Simulation summary

PET-OMat-S (machine-learned potential) run on In5Al [Cmmm], (010) surface, 13.2 Å slab (remark: doubtful: this method may have relaxed the cell to another structure than the given one) finished: surface energy per unit area = 0.23 J/m²
PBEsol run on Sc3RuRh2Ga3 [P-62m] finished: theoretical Eg = 0.00 eV
MACE-MPA-0 (machine-learned potential) run on SrCaPtAl [R3m] finished: K0 = 27 GPa
r2SCAN+rVV10 run on hexagonal LiMnBO3, neutral O vacancy (V_O) (site 3 of 3), 36-atom supercell (remark: not the ground state) finished: net spin magnetisation per cell = 30 μB, largest single-site spin moment (m_max) = 4.349 μB
r2SCAN run on Zr6CO2 [P-31m], (10-10) surface, 19.5 Å slab finished: theoretical Eg = 0.00 eV
vdW-DF-cx run on In5N3P2 [R3m], neutral P vacancy (V_P) (site 1 of 2), 30-atom supercell finished: density of states N(E) averaged over approximately EF ± 0.4 eV = 0.151 states/eV per atom
r2SCAN run on Sc4HfTi3Ir6 [Cm] finished: average distance between Hf and its 7 nearest neighbours = 2.724 Å, average distance between Ti and its 7 nearest neighbours = 2.684 Å
mBEEF run on Ni4Mn3Fe [I4/mmm] finished: density of states N(E) averaged over approximately EF ± 0.4 eV = 0.514 states/eV per atom, degree of spin polarisation around EF = -47.06 %, largest single-site spin moment (m_max) = 3.748 μB
HSE06 run on PdTeSe [P21/m], (010) surface, 9.8 Å slab finished: density of states N(E) averaged over approximately EF ± 0.2 eV = 0.213 states/eV per atom
BLYP run on zircon-type ScVO4 [I41/amd], (110) surface, 12.0 Å film (remark: doubtful: it includes the strain energy of another functional's geometry) finished: surface energy per unit area = 0.55 J/m²
r2SCAN run on ScAlO3 perovskite [Pnma], Ba on the Sc site (Ba_Sc), sublattice concentration 1/8 (remark: doubtful: two programs disagree under PBEsol) finished: substitution energy E_sub = 6.89 eV
r2SCAN run on TlNi3O6 [C2/m], (100) surface, 9.4 Å slab finished: net magnetization = 0.20 μ_B/atom
r2SCAN run on Ge2MnSe4 [R-3m], Al on the Mn site (Al_Mn), sublattice concentration 1/4 finished: density of states N(E) averaged over approximately EF ± 0.4 eV = 0.305 states/eV per atom, degree of spin polarisation around EF = 34.34 %, net spin magnetisation per cell = 10.36 μB, largest single-site spin moment (m_max) = 3.863 μB
r2SCAN+rVV10 run on Pd2Te3 [P-3m1], neutral Pd vacancy (V_Pd) (7-fold site), in the tellurium-rich limit, using a cell of 30 atoms finished: defect formation enthalpy ΔHf = 0.30 eV
PET-OMat-S (machine-learned potential) run on Pd2PtSn2 [Cmc21] (remark: without LO-TO splitting) finished: highest optical phonon frequency at Γ = 181 cm-1
SOGGA run on Ni15Sn4Sb [P4/mmm], Bi on the Sn site (Bi_Sn) (site 1 of 2), 12.5% Bi-doped (remark: doubtful: the average over energy may be far from the value at the Fermi level itself, and can even change the other way) finished: density of states N(E) averaged over approximately EF ± 0.4 eV = 0.644 states/eV per atom